Computed values

According to rev-vdW-DF2, the band of the bend of OH bonded to two Al (the 3rd highest in wavenumber of 5 such; 4 modes per cell) at the reacting site after the step O-H* + MoCl5 → O-MoCl4* + HCl on hydroxylated α-Al2O3(0001), with 15.3 bridging OH per nm² (1.4 nm² cell) (remark: such values missed their lab check in r2SCAN+rVV10; the product may have lower forms) has a harmonic wavenumber (intensity-weighted mean) of 869 cm-1.
At the DFT (r2SCAN) level, cubic platinum (#225) (fully relaxed (001)[110] shear deformation) (remark: a lower, probably false magnetic state was set aside; sensitive to the electronic smearing; past the first instability in r2SCAN) shows a true shear stress (at 17.5% shear strain) of 3.72 GPa.
At the CCSD(T)//ωB97X-D3(BJ) level, the NCl + H channel of gas-phase NHCl dissociation (remark: not checked against measurements) shows a bond dissociation energy at 0 K of 3.29 eV.
According to hybrid DFT (HSE06), the N_O defect in a-In-Ga-Zn-O with a cation ratio of In:Ga:Zn = 2:1:1 (O site with bond lengths of 1.91, 1.95 Å (O–Zn) and 2.18, 2.28 Å (O–In) before defect formation, ε<sub>F</sub> at the CBM, μ = ½E(N<sub>2</sub>) and ½E(O<sub>2</sub>)) (remark: a learned potential made the glass; not checked against measurements, and a related check on crystals missed; one site in one model) has a formation energy (charge +1) of 5.72 eV and a formation energy (charge -1) of 4.05 eV.
According to DLPNO-CCSD(T)/CBS//B3LYP-D4 plus ωB97M-V/SMD solvation, hydrolysis of the Si–O bond in the SiO<sub>2</sub> cluster model Si(OH)<sub>3</sub>-OSiH<sub>3</sub> by H2O in aqueous solution (microsolvated by 3 additional waters, in pure water, associative channel) (remark: this method missed its lab check; the change with temperature is unreliable) has a log10 of the Eyring rate per bond in s⁻¹ (80 °C, in pure water) of -2.9 and a log10 of the Eyring rate per bond in s⁻¹ (160 °C, in pure water) of -1.9.
At the transition-state theory on r2SCAN+rVV10 level, the reaction Si-O + NH3 → Si-NH2 + H-O of one molecule with one Si-O bond in a-SiO<sub>2</sub> with OH:Si = 1:6 (Si<sub>36</sub>O<sub>75</sub>H<sub>6</sub> cell) (one representative site, d(Si–O) = 1.61 Å, ∠Si–O–Si = 156°, attacked Si bound to 4 O, leaving O to 2 Si) (remark: not checked against measurements; the glass is a bond-switching model; no tunnelling or back reaction) shows a log10 of the prefactor in s⁻¹ (including the zero-point term, 25 °C) of 12.9, a log10 of the rate constant in s⁻¹ (once the molecule is beside the bond, 400 °C) of -1.8, a log10 of the rate per bond in s⁻¹ (in equilibrium with the gas at 1 bar, 400 °C) of -6.4, a log10 of the prefactor in s⁻¹ (including the zero-point term, 400 °C) of 12.0, a log10 of the rate constant in s⁻¹ (once the molecule is beside the bond, 900 °C) of 3.7 and a log10 of the rate per bond in s⁻¹ (in equilibrium with the gas at 1 bar, 900 °C) of -1.5.
At the HSE06 on r2SCAN geometries level, an In atom (bonded to 5 O and 1 H; to 6 O without the defect; 2.00 Å from the defect) at an O vacancy holding one H (charge -1; as H on metal; the missing O was bonded to 3 In and 1 Zn; nearest metals In at 1.7 Å, In at 2.3 Å, In at 2.5 Å, In at 2.5 Å and Zn at 3.5 Å) in a-In-Zn-O (cation ratio In:Zn = 1:1) (remark: such values missed their lab check, which had only other elements; a learned potential made the glass; it may ionize in a larger cell; metals trap two of the electrons, and in HSE06 such forms are almost never as stable as charge +1) shows a quadrupole coupling C_Q of ¹¹⁵In of 130 MHz.
According to PBE0-D3(BJ)//ωB97X-D3(BJ), the gas-phase dissociative electron attachment e⁻ + 1-C6H12 → nPr⁻ + allyl (parent molecule: 1-hexene, allyl: allyl radical) (remark: not checked against measurements) has a thermochemical threshold energy at 0 K of 3.15 eV.
According to hybrid DFT (HSE06), Cl substitutional at the S site of freestanding single-layer 2H-WS<sub>2</sub> (remark: a lower bound, as the guest's own compounds aren't counted; not checked against measurements) has a formation energy when neutral (W-rich, with Cl from Cl2 gas) of 0.45 eV and a formation energy when neutral (S-rich, with Cl from Cl2 gas) of 1.82 eV.
According to rev-vdW-DF2, an adsorbed Ru cluster of 2 atoms on alpha-cristobalite SiO<sub>2</sub> (101) having 4.9 NH<sub>2</sub> sites per nm² (not reacted with the substrate) (remark: the same calculation in r2SCAN+rVV10 missed its lab check; the surface is metastable, as it has a lower form) has an energy of the heaped or upright form less the flat-lying form of 0.27 eV.
According to collision-limit rate theory on ωB97M-V//ωB97X-D3(BJ), the gas-phase protolysis AlF3 + HN(CH3)2 → Al(N(CH3)2)F2 + HF (remark: this method missed its lab check on rates; no saddle was found, and the real rate may be far lower; the pair may be trapped as a complex) has a log10 of an upper bound on the reaction probability per collision (100 °C, high-pressure limit) of -11.6, a log10 of an upper bound on the reaction probability per collision (200 °C, high-pressure limit) of -9.4, a log10 of an upper bound on the reaction probability per collision (300 °C, high-pressure limit) of -7.8 and a log10 of an upper bound on the reaction probability per collision (400 °C, high-pressure limit) of -6.8.
At the HSE06 on r2SCAN geometries level, an In atom (bonded to 6 O; to 5 O without the defect; 2.72 Å from the defect) at an O vacancy (charge +2; the missing O was bonded to 2 In and 1 Zn; nearest metals In at 2.3 Å, Zn at 2.3 Å, In at 2.7 Å, Zn at 2.8 Å and Zn at 2.9 Å) in a-In-Zn-O (cation ratio In:Zn = 1:3) (remark: such values missed their lab check, which had only other elements; a learned potential made the glass; the sign means little, as η is near 1) shows a quadrupole coupling C_Q of ¹¹⁵In of 275 MHz.